Simulation summary

reaction between Al(CH3)2 and Ni(tmeda)Cl2 giving Al(CH3)2Cl and Ni(tmeda)Cl on the Al/Ni-terminated (110) facet of NiAl (all species adsorbed), tmeda: tetramethylethylenediamine
functional: harmonic transition-state theory on rev-vdW-DF2
remark: this method missed its lab check on barriers; only an estimate, as no saddle converged; further bonds break past the saddle
log10 of the forward rate coefficient in s⁻¹ per surface site at 200 °C, for unit coverages of the reactants: 10.8
log10 of the forward rate coefficient in s⁻¹ per surface site at 300 °C, for unit coverages of the reactants: 10.9
log10 of the forward rate coefficient in s⁻¹ per surface site at 400 °C, for unit coverages of the reactants: 10.9
log₁₀(k_−1/s⁻¹), reverse step, per site with θ = 1 for each reacting adsorbate, T = 300 °C: 2.2